Calculated properties

Task: estimate the HSE06 result for the iron–scandium complex (Fe_{Ga}–Sc_{Ga}) in wurtzite gallium nitride (P63mc) (charge 0, spin 5/2, about C1 symmetry, nucleus: Ga with 4 N at 1.94 to 1.95 Å, 3.21 Å from the atom with the most spin) (remark: the sign means little, as η is near 1).
Answer: ⁶⁹Ga quadrupole coupling constant -1.87 MHz and asymmetry parameter η 0.97

Task: estimate the HSE06 result for the indium–sulfur complex (In_{Ga}–S_{O}) in beta-gallium oxide (charge +1, spin 1/2, on the O site with 3 Ga at a mean 1.91 Å and the Ga site with 6 O at a mean 2.00 Å, about C1 symmetry, nucleus: Ga with 3 O at 1.81 to 1.83 Å and 1 S at 2.23 Å, 2.23 Å from the atom with the most spin) (remark: this charge is never the stable one).
Answer: ⁶⁹Ga quadrupole coupling constant 31.0 MHz, asymmetry parameter η 0.36, net spin within the atom's Voronoi cell 0.001 electrons, s-orbital spin population in the atom's PAW sphere -0.002 electrons, net p-electron spin within the atom's projector augmented-wave sphere -0.004 electrons and integrated d spin density inside the atomic PAW sphere 0.002 electrons